Calculated properties

Within HSE06-D3(BJ)//r2SCAN+rVV10, the reaction AsHC(CH3)3* → AsH* + H* + CH2C(CH3)2(g) (β-hydride elimination; the group's β H atom goes to a surface Si atom that is two bonds from its site) at the two atoms of one dimer (Si-AsHC(CH3)3 and Si-H) on clean Si(001)-(2×1) apart from the reaction site (2.36 nm² surface cell) (remark: not checked against measurements; a bare dimer is flat rather than buckled in some state) is found to have a forward reaction barrier, Ea,fwd of 1.60 eV and an Ea,rev (from adsorbed products) of 0.59 eV.
The reaction [C5H7O2]* + MoOF4 → F* + [C5H7O2]MoOF3* at a full inhibitor layer of acetylacetone (enol) (bound by Hacac → C5H7O2* + ½ H2; 3.3 per nm²) on clean (110) surface of molybdenum (1.54 nm² supercell) was studied in optB88-vdW//r2SCAN+rVV10 (remark: not checked against measurements; from a constrained structure, not a true saddle; the adsorbed precursor is ionized, so this holds only at about one per cell), where its energy barrier with respect to the adsorbed state equals 1.19 eV.
Within HSE06-D3(BJ)//r2SCAN+rVV10 with a CCSD(T) cluster correction, the reaction SiH2Cl2(g) → SiHCl2* + H* (dissociative adsorption; SiHCl2 goes to the Ge atom and H to the Si atom) at two bonded surface atoms (bare Si and bare Ge) on otherwise H-terminated Si(110) (1.25 nm² surface cell) (remark: r2SCAN+rVV10 missed its lab check on barriers) is found to have an activation energy with respect to the adsorbed reactant of 0.53 eV, an ETS relative to separated reactants of 0.10 eV, a reverse activation energy of 2.36 eV and an Ea,overall (largest energy increase from any state to a later one) of 0.53 eV.
The reaction N-H* + Mo(C6H6)2 → N-Mo(C6H6)(C6H6·H)* on β-Si3N4(0001) with 6.0 OH/nm² and 6.0 NH/nm² (1.50 nm² supercell) was studied in optB88-vdW//r2SCAN+rVV10 (remark: r2SCAN+rVV10 missed its lab check on barriers; a higher saddle may lie on the way; a lower path may exist; from a constrained structure, not a true saddle; its electronic state is in doubt; the path was followed in a higher electronic state; the saddle may be that of another motion; the slab has a lower form), where its energy barrier with respect to the adsorbed state equals 2.76 eV.
Within r2SCAN+rVV10, the reaction [C5H7O2]* + Mo(PhEt)2 → [C5H7O2]Mo(PhEt)* + PhEt (Mo(PhEt)2 = bis(ethylbenzene)molybdenum) at a full inhibitor layer of acetylacetone (enol) (bound by Hacac + OH* → C5H7O2* + H2O; 3.6 per nm²) on amorphous Al2O3 with 7.2 OH per nm² (1.11 nm² cell) (remark: not checked against measurements; crowded by its periodic images; from a constrained structure, not a true saddle; one patch of a glass that a learned potential made; the slab has a lower form; the top may be a constrained point on the way into the layer; the true top may be higher) is found to have an energy barrier with respect to the adsorbed state of 2.50 eV.
Within r2SCAN on r2SCAN+rVV10 geometries, the reaction B-C + NH3 → B-NH2 + H-C of one molecule with one B-C bond in a-SiBCN (8 at.% H, Si28B24N54C8H10 supercell) (for one typical 1.55 Å bond joining the target B (neighbors: 2 N, 1 C) to the leaving C (neighbors: 2 B, 2 Si, angles to this bond 99°, 111° and 118°)) (remark: barely checked against measurements; the glass is a bond-switching model; other bonds change too; this glass's gap and easiest reactions may be those of defects; probably about 0.2 eV too low, to judge by coupled cluster on molecules; includes the molecule's move from another atom, where it may react more easily) is found to have an Ea (from the molecule's lowest state next to the bond) of 2.90 eV.
Within optB88-vdW//r2SCAN+rVV10, the reaction RuO4 → RuO3* + O* at a full inhibitor layer of HCOOH (bound by HCOOH → CHO2* + ½ H2; 5.6 per nm²) on clean TiN(100) (1.78 nm² supercell) (remark: not checked against measurements; its electronic state is in doubt; the adsorbed precursor is ionized, so this holds only at about one per cell) is found to have an energy barrier with respect to the adsorbed state of 0.79 eV.
Within HSE06-D3(BJ)//r2SCAN+rVV10, the reaction C2H5* → H* + C2H4(g) (β-hydride elimination; the group's β H atom goes to a surface Ga atom that is two bonds from its site) at two bonded surface atoms (Ga-C2H5 and N-H) on otherwise bare GaN(10-10) (1.32 nm² surface cell) (remark: not checked against measurements) is found to have a forward reaction barrier, Ea,fwd of 1.65 eV, an Ea,rev (from adsorbed products) of 0.20 eV and an overall energy barrier including desorption (largest rise from any state to a later one) of 2.39 eV.
The reaction PH2C(CH3)3(g) → PHC(CH3)3* + H* (dissociative adsorption) at two bonded surface atoms (bare Ge and bare Ge) on otherwise H-covered Ge(110) (1.36 nm² cell) was studied in HSE06-D3(BJ)//r2SCAN+rVV10 (remark: r2SCAN+rVV10 missed its lab check on barriers), where its activation energy with respect to the adsorbed reactant equals 1.12 eV, its ETS relative to separated reactants equals -0.45 eV and its reverse activation energy equals 1.12 eV.
The etch step *RuOF2 + *F → RuOF3(g) (the Ru is an adatom, and takes F from the terrace) on Ru(0001) whose terrace holds 8.9 F atoms per nm² (1.01 nm² surface cell) was studied in rev-vdW-DF2//r2SCAN+rVV10 (remark: not checked against measurements; its electronic state is in doubt), where its ΔE‡ equals 0.50 eV and its reverse activation barrier relative to the adsorbed products equals 0.72 eV.
Within rev-vdW-DF2//r2SCAN+rVV10, the reaction Si(nPr)(OMe)3 → Si(nPr)(OMe)2* + OMe* (Si(nPr)(OMe)3 = trimethoxy(propyl)silane) on monoclinic ZrO2(-111), hydroxylated (4.5 bridging OH per nm²) (1.33 nm² supercell) (remark: r2SCAN+rVV10 missed its lab check on barriers; includes a rearrangement of the surface) is found to have an energy barrier with respect to the adsorbed state of 0.61 eV.
The etch step (*O)2Si(OH)2 + HI(g) → (*O)2SiI(OH) + H2O(g) (HI replacing OH) on α-quartz SiO2(0001) with 9.7 geminal OH groups per nm² (1.44 nm² surface cell) was studied in rev-vdW-DF2//r2SCAN+rVV10 (remark: r2SCAN+rVV10 missed its lab check on barriers; a higher saddle may lie on the way; the saddle covers only a later part of the step), where its reaction barrier with respect to the adsorbed reactant equals 1.17 eV, its transition state energy with respect to the separated reactants equals 0.97 eV and its overall barrier including desorption (largest rise from any state to a later one) equals 1.17 eV.
The reaction H2 → H* + H* (with one H going to the surface's N) on bare cubic TaN(100), distorted (1.54 nm² cell) was studied in rev-vdW-DF2//r2SCAN+rVV10 (remark: r2SCAN+rVV10 missed its lab check on barriers; a structure isn't fully relaxed; its electronic state is in doubt; the ideal slab's distortion is peculiar to this cell), where its energy barrier with respect to the adsorbed state equals 0.63 eV and its ETS relative to the separated reactants equals 0.55 eV.
The reaction Cl* + H* → HCl(g) (recombinative desorption) at an adatom and the nearest rest atom (N-H and Al-Cl) on otherwise H-capped (2×2) AlN(0001) bearing adatoms of nitrogen (1.00 nm² surface cell) was studied in RPBE//r2SCAN+rVV10 (remark: r2SCAN+rVV10 missed its lab check on barriers; no saddle was found), where its forward reaction barrier, Ea,fwd equals 4.20 eV.
Within HSE06-D3(BJ)//r2SCAN+rVV10, the reaction Mo(cht)(CO)3 → Mo(cht)(CO)2* + CO (Mo(cht)(CO)3 = tricarbonyl(cycloheptatriene)molybdenum) on OH-terminated amorphous Ta2O5 (4.7 OH nm⁻²) (1.27 nm² supercell) (remark: r2SCAN+rVV10 missed its lab check on barriers; one patch of a glass that a learned potential made; other bonds change too; the slab has a lower form) is found to have an energy barrier with respect to the adsorbed state of 1.80 eV and an ETS relative to the separated reactants of 0.18 eV.
The reaction O-H* + MoOF4 → O-MoOF3* + HF on Cu2O(100) with 5.6 bridging OH/nm² (model of native copper oxide) (1.43 nm² supercell) was studied in HSE06-D3(BJ)//r2SCAN+rVV10 (remark: r2SCAN+rVV10 missed its lab check on barriers; a lower path may exist; an electron probably moves on adsorption; its electronic state is in doubt), where its energy barrier with respect to the adsorbed state equals 0.64 eV.